Computed values

BeCl2 (Ibam, orthorhombic), cell parameters taken from BeBr2 by PBE0@PBE => theoretical Eg 8.35 eV
SnGeS2, isolated sheet by PBE0@PBE => theoretical Eg 2.05 eV
InB3N3Sb (Pmm2), at 6 GPa by r²SCAN+rVV10 => theoretical Eg 0.00 eV
In2GaAlN4 (Cm, monoclinic) by LAK => theoretical Eg 1.25 eV